Calculated properties

Within PBEsol ΔSCF on r2SCAN+rVV10 geometries, a surface Zr atom (bonded to 6 O, and to Br of the adsorbate; 1.5 Å below the adsorbate-free surface's top heavy atom; one of 2 alike) beside the adsorbed product of the step O-H* + ZrBr4 → O-ZrBr3* + HBr on hydroxylated monoclinic ZrO₂(1̄11) surface (4.5 bridging OH/nm²) (coverage 0.75 per nm²) (remark: its lab check passed, but had no case like this; its calibration, in a metal, may not carry over; the product may have lower forms; less sure for a transition metal in a compound) is found to have a BE(Zr 3d5/2) relative to E_vac of the surface prior to adsorption (single-line experimental calibration) of 185.59 eV.